Simulation summary

When K$_{3}$Cu(CN)$_{4}$ (No. 161) is calculated with HSE06, on the structure from r2SCAN+rVV10, the electronic contribution to the relative permittivity at the HSE06 level is 2.45.